Crystal	System	Functional	Remark	Result
Si(100) p(2×2) with buckled dimers and no adsorbates	reaction TaCl5 → TaCl4* + Cl* (dissociative adsorption), slab area 1.18 nm² per cell	HSE06-D3(BJ)//r2SCAN+rVV10	its k-points omit Γ, so the gap may be too wide	calculated HOMO–LUMO gap of the thin slab before reaction (including surface states) 0.80 eV; vacuum-aligned highest occupied eigenvalue of the initial slab -5.50 eV; vacuum-referenced LUMO level of the slab prior to the reaction -4.70 eV
H-terminated Ge(100)-(2×1) (one H per dimer atom)	etch step (*Ge)Ge(OH)3 + H2O(g) → *GeH + Ge(OH)4(g) (H2O breaking the last Ge-Ge back bond; once the site has reacted with 2 H2O), supercell cross-section 1.28 nm²	HSE06-D3(BJ)//r2SCAN+rVV10	its k-points omit Γ, so the gap may be too wide	calculated HOMO–LUMO gap of the thin slab before the step, including surface states 1.86 eV; pre-reaction highest occupied energy level of the slab with respect to vacuum -5.09 eV; E_LUMO − E_vac of the slab before reaction -3.23 eV; calculated thin-slab energy gap at the reaction saddle point, taking surface states into account 1.71 eV
β-Si3N4(0001) functionalized with 6.0 NH2 and 6.0 NH per square nanometer	reaction N-H* + N-Ta(NH2)4* → (N)2Ta(NH2)3* + NH3 (condensation; following N-H* + TaCl5 → N-TaCl4* + HCl and then N-TaCl4* + NH3 → N-TaCl3(NH2)* + HCl and then N-TaCl3(NH2)* + NH3 → N-TaCl2(NH2)2* + HCl and then N-TaCl2(NH2)2* + NH3 → N-TaCl(NH2)3* + HCl and then N-TaCl(NH2)3* + NH3 → N-Ta(NH2)4* + HCl; the grafted Ta is bonded to one NH of the surface), slab area 1.50 nm² per cell	HSE06-D3(BJ)//r2SCAN+rVV10	-	calculated HOMO–LUMO gap of the thin slab before reaction (including surface states) 4.11 eV; vacuum-aligned highest occupied eigenvalue of the initial slab -4.96 eV; vacuum-referenced LUMO level of the slab prior to the reaction -0.85 eV
α-cristobalite SiO2(101) with 4.9 single silanols per nm²	reaction O-Zr(NEtMe)3* + H2O + H2O → O-Zr(NEtMe)2(OH)* + HNEtMe + H2O (co-reactant's ligand exchange; following O-H* + Zr(NEtMe)4 → O-Zr(NEtMe)3* + HNEtMe; the grafted Zr is bonded to one O and one OH of the surface), 1.63 nm² cell	HSE06-D3(BJ)//r2SCAN+rVV10	-	calculated HOMO–LUMO gap of the thin slab before reaction (including surface states) 4.36 eV; vacuum-aligned highest occupied eigenvalue of the initial slab -5.38 eV; vacuum-referenced LUMO level of the slab prior to the reaction -1.03 eV